Calculated properties

a-In-Ga-O (cation ratio In:Ga = 2:1), In atom (bonded to 6 O; 3.84 Å from the defect) at an O vacancy (charge 0; the missing O was bonded to 2 In and 1 Ga; nearest metals Ga at 1.6 Å, In at 1.9 Å, In at 2.6 Å, Ga at 3.1 Å and In at 3.6 Å) by r2SCAN meta-GGA (remark: not checked against measurements; a learned potential made the glass; with the core hole its sign may differ) => initial-state In 1s core-level binding energy shift relative to the In average in the defect-free film 0.12 eV, initial-state In 1s core-level shift (CLS) from the same atom's binding energy in the pristine structure -0.07 eV
amorphous In-Ga oxide (In:Ga = 3:1), In atom (with a share of the trapped electrons; neighbours O at 2.09, 2.15 and 2.32 Å; nearest metal In at 2.85 Å; 3.81 Å from the defect) at interstitial H (charge -1; as a hydroxyl; nearest metals In at 2.5 Å, In at 2.5 Å, In at 2.6 Å, In at 2.8 Å and In at 3.2 Å) by r2SCAN meta-GGA (remark: not checked against measurements; a learned potential made the glass; metals trap two of the electrons, and in HSE06 such forms are almost never as stable as charge +1; includes a lasting rearrangement of the glass; without the cell's charged background, about 0.2 eV higher per unit of positive charge; with the core hole its sign may differ) => initial-state In 1s core-level binding energy shift relative to the In average in the defect-free film 0.48 eV, initial-state In 1s core-level shift (CLS) from the same atom's binding energy in the pristine structure 0.08 eV
a-In-Zn-O (cation ratio In:Zn = 5:1), In atom (bonded to 6 O; to 5 O without the defect; 2.47 Å from the defect) at interstitial H (charge -1; as a hydroxyl; nearest metals In at 2.5 Å, In at 2.5 Å, In at 2.6 Å, In at 2.9 Å and In at 2.9 Å) by r2SCAN meta-GGA (remark: not checked against measurements; a learned potential made the glass; the structure isn't a minimum in HSE06; it may ionize in a larger cell; metals trap two of the electrons, and in HSE06 such forms are almost never as stable as charge +1; includes a lasting rearrangement of the glass; without the cell's charged background, about 0.2 eV higher per unit of positive charge; with the core hole its sign may differ) => initial-state In 1s core-level binding energy shift relative to the In average in the defect-free film 0.32 eV, initial-state In 1s core-level shift (CLS) from the same atom's binding energy in the pristine structure 0.13 eV
amorphous In-Ga-Zn oxide (In:Ga:Zn = 2:3:1), In atom (bonded to 6 O; 3.41 Å from the defect) at an O vacancy holding two H (charge 0; as two H on metals; the missing O was bonded to 2 In and 2 Ga; nearest metals Ga at 2.2 Å, In at 2.3 Å, In at 2.4 Å, Ga at 2.5 Å and In at 3.4 Å) by r2SCAN meta-GGA (remark: not checked against measurements; a learned potential made the glass; with the core hole its sign may differ) => initial-state In 1s core-level binding energy shift relative to the In average in the defect-free film 0.51 eV, initial-state In 1s core-level shift (CLS) from the same atom's binding energy in the pristine structure -0.15 eV
amorphous mixed oxide of indium, gallium and zinc in the atomic proportions 3:1:1, In atom (with a share of the trapped electrons; neighbours O at 2.12, 2.16, 2.31 and 2.39 Å; nearest metal Zn at 3.13 Å; 1.86 Å from the defect) at an O vacancy (charge 0; the missing O was bonded to 4 In; nearest metals In at 1.9 Å, In at 2.3 Å, In at 2.6 Å, In at 2.6 Å and In at 2.8 Å) by r2SCAN meta-GGA (remark: not checked against measurements; a learned potential made the glass; it may ionize in a larger cell; with the core hole its sign may differ) => initial-state In 1s core-level binding energy shift relative to the In average in the defect-free film 0.23 eV, initial-state In 1s core-level shift (CLS) from the same atom's binding energy in the pristine structure 0.16 eV
amorphous mixed oxide of indium, gallium and zinc in the atomic proportions 3:2:1, In atom (bonded to 5 O; to 6 O without the defect; 2.17 Å from the defect) at an O vacancy (charge 0; the missing O was bonded to 2 In, 1 Ga and 1 Zn; nearest metals Zn at 1.5 Å, Ga at 1.7 Å, In at 2.2 Å, In at 2.7 Å and In at 3.2 Å) by r2SCAN meta-GGA (remark: not checked against measurements; a learned potential made the glass; with the core hole its sign may differ) => initial-state In 1s core-level binding energy shift relative to the In average in the defect-free film 0.64 eV, initial-state In 1s core-level shift (CLS) from the same atom's binding energy in the pristine structure 0.26 eV